With transition-state theory on r2SCAN+rVV10 (no better than guessing on published processes), we obtain for the initial uptake of HfCl4 after the inhibitor N,N-dimethylaniline (100 Pa; a full layer wherever it stays) on bare tungsten(110) versus amorphous SiO2, OH coverage 4.1 nm⁻² (partial pressure of the precursor: 10 Pa) (remark: this method missed its lab check on sticking probabilities; first steps on ideal surfaces, not a film's selectivity; one patch of a glass that a learned potential made; the limits are for a further step that takes 1 s or no time; the slab has a lower form; this approach missed its lab check on selectivity; uptake on W(110) may be too low) a lower limit of log10 of the uptake-rate ratio W(110)/SiO2 at 150 °C of -7.2, a lower limit of log10 of the uptake-rate ratio W(110)/SiO2 at 250 °C of -9.2, a lower limit of log10 of the uptake-rate ratio W(110)/SiO2 at 350 °C of -10.6, an upper bound of log_10(r_W(110)/r_SiO2), r = uptake rate, at 150 °C of 0.0, an upper bound of log_10(r_W(110)/r_SiO2), r = uptake rate, at 250 °C of 0.0 and an upper bound of log_10(r_W(110)/r_SiO2), r = uptake rate, at 350 °C of 0.0.